Simulation summary

[RPBE//r2SCAN+rVV10] clean β2(2×4) reconstruction of InAs(001), reaction CCl4(g) → CCl3* + Cl* (dissociative adsorption; CCl3 goes to the As atom and Cl to the In atom) at a threefold atom at the trench's edge and the dimer atom that it bears (bare In and bare As), in-plane supercell area 2.96 nm² (remark: not checked against measurements): adsorption energy prior to reaction, negative for binding = 0.26 eV, reaction energy relative to the separated reactants = -1.12 eV
[rev-vdW-DF2//r2SCAN+rVV10] hydrogen-terminated Si(111) surface, reaction GeH3SiH3(g) + H* → SiH3* + GeH4(g) (exchange with a surface group; the molecule's Si atom gives one of its own H atoms to the leaving group, and takes the surface's) at a surface Si atom, A_cell = 1.15 nm² (remark: not checked against measurements): activation energy from the adsorbed state = 1.74 eV, ETS relative to the separated reactants = 1.50 eV, E(TS) − E(adsorbed products) = 1.89 eV, effective barrier with desorption included (largest climb from any state to a later one along the reaction path) = 1.74 eV